First-principles data

crystal; space group; case; functional; remark; result; measured
Sn3Sb5; Cm; on the lattice of Bi3Sb5; PBE; -; density of electronic states g(E) within roughly 0.2 eV on either side of the Fermi level 0.398 states/eV per atom; -
YCo5; P6/mmm; -0.5% biaxial strain in the (0001) plane; vdW-DF-C09; -; "density of electronic states g(E) within roughly 0.2 eV on either side of the Fermi level 1.642 states/eV per atom; spin polarisation of the electronic states near the Fermi level -68.62 %; max. atomic spin moment m_s 1.361 Bohr magnetons"; unstrained YCo5 (CaCu5 type, P6/mmm): ordered moment = 1.74 μB (for Co, neutron diffraction)
CuCo3; R-3m; -; PBE; doubtful; "density of electronic states g(E) within roughly 0.2 eV on either side of the Fermi level 1.021 states/eV per atom; mean carrier speed at the Fermi energy 2.999 10⁵ m/s"; -
ZrTe; No. 187; (0001)-plane biaxial strain: -0.75%; revPBE; doubtful; density of electronic states g(E) within roughly 0.2 eV on either side of the Fermi level 0.148 states/eV per atom; -